Compound & Symmetry & System & Functional & Remark & Formation energy per atom [eV/atom] & observed \\
\hline
Cs2MgSnP2 & P-4m2 & - & PET-OMat-S (machine-learned potential) & - & -0.37 & - \\
tetragonal Ag$_2$CdSiTe$_4$ & I$\bar{4}$, No. 82 & - & HSE & - & -0.29 & - \\
PbZnTe2 & R3m & - & SG4 & doubtful: it includes the strain energy of another functional's geometry & -0.14 & - \\
Pt2Cu & Fd-3m & - & r²SCAN+SOC & - & 0.22 & - \\
LaPd4Zn & F-43m & - & SevenNet-0 (machine-learned potential) & - & -0.59 & - \\
monoclinic Ag$_2$Al$_2$GeO$_6$ & C2/m, No. 12 & - & optB88-vdW & doubtful: it includes the strain energy of another functional's geometry & -2.10 & - \\
trigonal ZrPt$_2$S$_2$Se$_4$ & P3m1, No. 156 & - & PET-OMat-S (machine-learned potential) & doubtful: it includes the strain energy of another functional's geometry & -0.73 & - \\
Sc5Ag4Li & P4/mmm & - & MACE-MPA-0 (machine-learned potential) & - & -0.19 & - \\
Sc4SiO8 & C2/m & - & r²SCAN & - & -3.51 & - \\
monoclinic GaTaO$_4$ & C2/m, No. 12 & - & RPA@r²SCAN & - & -2.64 & - \\
cubic CsPbBr$_3$ & Pm$\bar{3}$m, No. 221 & - & TPSS & doubtful: it includes the strain energy of another functional's geometry & -1.40 & - \\
hexagonal TiFeSn & P6$_3$/mmc, No. 194 & - & GGA-PBEsol & - & -0.25 & - \\
tetragonal Fe$_4$Ga$_3$Ge & P4/mmm, No. 123 & - & GGA-PBEsol & - & -0.13 & - \\
monoclinic Sc$_6$YInAl$_4$N$_{12}$ & Cm, No. 8 & - & GGA-PBEsol & - & -1.44 & - \\
trigonal Ga$_6$P$_2$AsSb$_3$ & P3m1, No. 156 & - & r²SCAN & - & -0.29 & - \\
tetragonal Sc$_4$Rh$_8$Zn$_2$CdGa & I4/mmm, No. 139 & - & PET-OMat-S (machine-learned potential) & - & -0.76 & - \\
tetragonal Sc$_6$Pd$_2$Ga$_3$Sn & I4mm, No. 107 & - & MACE-MPA-0 (machine-learned potential) & - & -0.69 & - \\
tetragonal Ba$_2$RuMgN & P4/mmm, No. 123 & - & GAM & - & 0.10 & - \\
tetragonal AuGaSe$_2$ & P4$_2$/m, No. 84 & - & GGA-PBEsol & - & -0.31 & - \\
Ruddlesden-Popper Sr2SnO4 & I4/mmm & - & DFT-LDA & doubtful: it includes the strain energy of another functional's geometry & -2.72 & - \\
trigonal ordered Ge$_{0.4}$Sn$_{0.6}$S$_{1.2}$Se$_{0.8}$ & P3m1, No. 156 & - & rev-vdW-DF2 & - & -0.33 & - \\
triclinic BaAg$_2$TiTeS$_2$Se & P1, No. 1 & - & optB88-vdW & doubtful: it includes the strain energy of another functional's geometry & -1.02 & - \\
monoclinic ZrO$_2$ & C2/m, No. 12 & - & DFT-LDA & doubtful: it includes the strain energy of another functional's geometry & -3.75 & ZrO2 (phase not stated): formation enthalpy = -3.793 eV/atom (298.15 K) \\
rhombohedral In$_4$Al$_3$P$_5$As$_2$ & R3m, No. 160 & - & r²SCAN & - & -0.49 & - \\
hexagonal La$_{12}$PdAuIn$_4$ & P$\bar{6}$2m, No. 189 & - & r²SCAN+rVV10 & - & -0.50 & - \\
orthorhombic Li$_2$HgGeS$_2$Se$_2$ & Fmm2, No. 42 & - & PET-MAD-S 1.6 (machine-learned potential) & - & -0.82 & - \\
monoclinic In$_3$GaNPAs$_2$ & Cm, No. 8 & - & r²SCAN & - & -0.26 & - \\
monoclinic KRuO$_3$ & P2$_1$/c, No. 14 & - & GGA-PBEsol & doubtful: the cell isn't fully relaxed & -1.24 & - \\
orthorhombic BaPdPt$_2$O$_6$ & Cmmm, No. 65 & - & SCAN+rVV10 & - & -1.22 & - \\
tetragonal NbSn$_2$ & I4/mcm, No. 140 & - & TM & doubtful: it includes the strain energy of another functional's geometry & -0.27 & - \\
trigonal ordered W$_{0.25}$Mo$_{0.75}$SSe$_{0.5}$Te$_{0.5}$ & P3m1, No. 156 & ordered, space group P3m1, 8% unlike pairs & r²SCAN+D3(BJ) & - & -0.72 & - \\
rhombohedral Nb$_2$Cr$_3$Fe & R$\bar{3}$m, No. 166 & - & r²SCAN & doubtful & 0.13 & - \\